Calculated properties

We ran strained cells' levels (r2SCAN, without spin-orbit coupling) on Bi4CuGeIr7Te3Se8 (space group R3) (temperature: 600, bands: hse06, carriers: electrons, doping: 19) and found that its electrons' deformation potential is 3.7 eV.

We ran strained cells' levels (r2SCAN, without spin-orbit coupling) on InBiGe2Te6 (space group R3) (temperature: 900, bands: hse06, carriers: electrons, doping: 19) and found that its electrons' deformation potential is 0.9 eV.

We ran strained cells' levels (r2SCAN, without spin-orbit coupling) on Sn2SeS (space group Pmc21) (temperature: 900, bands: hse06, carriers: electrons, doping: 19) and found that its electrons' deformation potential is 2.3 eV.

We ran strained cells' levels (r2SCAN, without spin-orbit coupling) on CuAuO2 (space group P21/c) (temperature: 600, bands: hse06, carriers: electrons, doping: 19) and found that its electrons' deformation potential is 3.3 eV.

When CsKSn2Sb2 (space group P3m1) (temperature: 300, bands: hse06, carriers: electrons, doping: 19) is calculated with strained cells' levels (r2SCAN, without spin-orbit coupling), the electrons' deformation potential is 3.0 eV.

When Pb2HfSe4 (space group Pbam) (temperature: 900, bands: hse06, carriers: electrons, doping: 19) is calculated with strained cells' levels (r2SCAN, without spin-orbit coupling), the electrons' deformation potential is 1.3 eV.

When Ag3Sn5P6 (space group I-43m) (temperature: 900, bands: hse06, carriers: electrons, doping: 19) is calculated with strained cells' levels (r2SCAN, without spin-orbit coupling), the electrons' deformation potential is 2.1 eV.

When ZnCdSb4 (space group F222) (temperature: 600, bands: hse06, carriers: electrons, doping: 19) is calculated with strained cells' levels (r2SCAN, without spin-orbit coupling), the electrons' deformation potential is 3.3 eV.